Calculated properties

Crystal  Symmetry  System  Theory  Remark  Result  observed
InGaNAs  Pmm2  -  DFT (PBEsol)  -  density of states within about 0.2 eV of the Fermi energy 0.238 states/eV per atom; average band velocity magnitude at EF 5.247 10⁵ m/s  -
Si4C3Ge  Amm2  under uniaxial strain of +1.6% in the [010] direction  optB88-vdW  -  density of states within about 0.2 eV of the Fermi energy 0.102 states/eV per atom  -
10H-ZnS  P63mc  (0001) in-plane biaxial strain of +1.6%  DFT-LDA  -  orientationally averaged effective hole mass (harmonic average) 0.365 m₀  unstrained ZnS (phase not stated): hole mass = 0.58 m_e
WTe2  -  two-dimensional crystal  DFT (r2SCAN)  -  conduction band minimum below the vacuum level 3.75 eV  -
In2GaAlAs4  Pmm2  (010) in-plane biaxial strain of +3.6%  DFT (PBEsol)  -  V/N 26.7 Å3/atom  -
CuCl2  P4/mmm  -  MACE-MPA-0 (machine-learned potential)  doubtful: it includes the strain energy of another functional's geometry  enthalpy of formation -0.46 eV per atom  CuCl2 (C2/m): formation enthalpy = -220.1 kJ/mol, or -0.7604 eV/atom (298 K)
Cd3HgTe4  P3m1  +1% biaxial strain in the (0001) plane  HSE06@PBE  -  computed lowest direct band-gap energy E_dir 0.848 eV  Cd0.75Hg0.25Te (alloy, F-43m): optical gap = 1.03 eV (film, electrodeposited, annealed at 300 C, optical absorption)
ordered Ge0.125Si0.875  P-43m  -  DFT (r2SCAN)  -  unit-cell parameter a 5.465 angstrom; volumetric mass density 2.740 g cm⁻³; average nearest-neighbor distance 2.362 angstrom  -
V2O5  Cmmm  -  DFT (PBEsol)  -  density of states within about 0.2 eV of the Fermi energy 0.192 states/eV per atom  -
SrAl2HfO6  R32  -  SevenNet-l3i5 (machine-learned potential)  -  V/N 10.4 Å3/atom  -
ZrHfCN  P4/mmm  -  MS2  -  V/N 12.1 Å3/atom  -
PbHgSeTe  P63mc  +2.4% (0001) biaxial strain, out-of-plane dimension fixed  PBE+D3(BJ)  without LO-TO splitting  top zone-centre optical mode 156 cm⁻¹  -
Y3TaO7  Cmcm  -  WC  doubtful: it includes the strain energy of another functional's geometry  enthalpy of formation -3.50 eV per atom  -
ordered Sn0.125Si0.875  R3  with the lattice vectors of GeSi7  DFT (PBE)  -  density of states within about 0.2 eV of the Fermi energy 0.128 states/eV per atom  -
ZnHfP2  R3m  pressurized to 4 GPa  DFT (PBE)  -  lowest optical phonon frequency at Γ (imaginary shown as negative) 38.89 cm⁻¹  -
AuPb2Sn2  Ccc2  (001) in-plane biaxial strain of -1%  DFT (PBEsol)  -  density of states within about 0.2 eV of the Fermi energy 0.466 states/eV per atom; strain energy 1.046 meV per atom; mean in-plane stress σ∥ (positive = tensile) -0.729 GPa  -